orthorhombic RbKS3 (Cmc21); GGA-PBEsol; minimum optical phonon frequency ω_min at the Γ point (imaginary modes negative): 52.42 cm^-1; mean high-frequency relative permittivity: 4.212; direction-averaged n(0): 2.052
SiPdGe (P4/nmm); GGA-PBE; minimum optical phonon frequency ω_min at the Γ point (imaginary modes negative): -150.9 cm^-1
rhombohedral MgAl2N2 (R-3m); MACE-MPA-0 (machine-learned potential); minimum optical phonon frequency ω_min at the Γ point (imaginary modes negative): 146.5 cm^-1
tetragonal BAlP2 (P-4m2), [110]–[001] shear strain: +4.5%; PET-OMat-S (machine-learned potential); minimum optical phonon frequency ω_min at the Γ point (imaginary modes negative): 191.8 cm^-1
orthorhombic lithium magnesium nitride, biaxial ε∥ = -4.5%, (100) plane; GGA-PBEsol; minimum optical phonon frequency ω_min at the Γ point (imaginary modes negative): 173.5 cm^-1; mean high-frequency relative permittivity: 4.996
monoclinic PdSeS (P21/c), +0.5% uniaxial strain parallel to [001]; rVV10; minimum optical phonon frequency ω_min at the Γ point (imaginary modes negative): 28.77 cm^-1
rhombohedral ZrNb4C2N3 (R-3m); PET-MAD-S 1.6 (machine-learned potential); minimum optical phonon frequency ω_min at the Γ point (imaginary modes negative): 85.33 cm^-1
monoclinic In3GaN4 (Pm), [010]–[100] shear strain: +3.6%; GFN1-xTB (tight binding); minimum optical phonon frequency ω_min at the Γ point (imaginary modes negative): 67.39 cm^-1